Computed values

Q: What does r²SCAN on HSE06 geometries give for Hf on Al's site next to a vacancy of N in wurtzite AlN (P63mc) (charge 0, spin 1, about Cs symmetry, nucleus: Al with 3 N at 1.89 to 1.92 Å, 2.84 Å from the atom with the most spin) (remark: the isotropic part lacks core polarization)?
A: The a<sub>iso</sub>(²⁷Al) is 85.8 MHz and the ²⁷Al anisotropic hyperfine constant b (A∥ = a + 2b) is 8.19 MHz.